First-principles data

With r²SCAN+D3(BJ), we obtain for C7H6N4Se (P-1) (remark: doubtful) a conduction-band effective mass of 4.71 mₑ.

With PBEsol, we obtain for PbPdSe2O6 (C2/c) a conduction-band effective mass of 1.91 mₑ.

Calculations on C17H22O5S (P1) (at 6 GPa) with MGGAC (remark: doubtful) yield a conduction-band effective mass of 7.33 mₑ.

With r²SCAN+D3(BJ), we obtain for carbon ditelluride (CTe2) (Pbcn) (-2.4% isotropic strain within the (001) plane) (remark: doubtful) a conduction-band effective mass of 0.61 mₑ.

With HSE06, we obtain for ordered Hg0.25Zn0.75S (P3m1) (+2% isotropic strain within the (0001) plane) a conduction-band effective mass of 0.17 mₑ.

With LDA, we obtain for K2InBiI6 (R3) a conduction-band effective mass of 0.28 mₑ.

Calculations on C2F6Se (P21/m) (at 3 GPa) with GLLB-SC yield a conduction-band effective mass of 2.84 mₑ.

With r2SCAN, we obtain for Ba3Ti2O7 (Imm2) a conduction-band effective mass of 0.92 mₑ.

Calculations on ordered ScGa2Al0.5In0.5O6 (C2) (uniaxial [100] strain of -1%) with GLLB-SC (remark: doubtful: the differences between the cells may be largely numerical noise or rounding) yield a conduction-band effective mass of 0.40 mₑ.

With r2SCAN, we obtain for cubic cesium lead tribromide (Pm-3m) (uniaxial [110] strain of +1%) a conduction-band effective mass of 0.23 mₑ.

Calculations on ordered RbMg0.5Cd0.5F3 (Fm-3m) (-2% isotropic strain within the (001) plane) with HLE16 yield a conduction-band effective mass of 0.80 mₑ.

Calculations on In2TiBr2I4 (C2/m) (at the lattice parameters of In2ZrBr2I4) with r2SCAN yield a conduction-band effective mass of 1.54 mₑ.

Calculations on BaTaNO2 (P4/mmm) with PBEsol (remark: doubtful: the gap is so narrow that the bands may be inverted) yield a conduction-band effective mass of 0.34 mₑ.

Calculations on C14H4S12 (P-1) (uniaxial [010] strain of +2%) with r²SCAN+D3(BJ) yield a conduction-band effective mass of 2.58 mₑ.

With mTASK, we obtain for Al7PAs2Sb4 (R3m) (at 4 GPa) a conduction-band effective mass of 0.33 mₑ.

Calculations on C6H8Cl6Cu2N4 (P-1) with rVV10 (remark: not the ground state; doubtful: the gap is so narrow that the bands may be inverted) yield a conduction-band effective mass of 2.55 mₑ.

Calculations on ordered Mg0.6Hg0.2Zn0.2S (R3m) with LDA yield a conduction-band effective mass of 0.17 mₑ.

Calculations on B2PN (Amm2) with r²SCAN+rVV10 yield a conduction-band effective mass of 0.40 mₑ.

Calculations on C5H9Cl4Hg2NO2 (P1) with HSE06+D3 yield a conduction-band effective mass of 1.01 mₑ.

With HSE06, we obtain for LaTaN2O (Fmmm) ((001) biaxial strain, ε∥ = +1.5%, ε⊥ = 0) (remark: doubtful) a conduction-band effective mass of 0.37 mₑ.

With TASK, we obtain for MgTiF6 (Fm-3m) (remark: doubtful) a conduction-band effective mass of 7.69 mₑ.

Calculations on C12H30I4N2 (C2/m) with r2SCAN (remark: doubtful) yield a conduction-band effective mass of 2.64 mₑ.

With r2SCAN, we obtain for Cs3AuGe4 (Pmmn) ((001) biaxial strain, ε∥ = +2.4%, ε⊥ = 0) a conduction-band effective mass of 0.68 mₑ.

Calculations on Sr2Sc2O5 (P4/mmm) with r2SCAN yield a conduction-band effective mass of 0.75 mₑ.